First-principles data

revPBE0 run on C4H5ClN2O4 (#14), pressure: 3 GPa finished: theoretical band gap E_g = 5.60 eV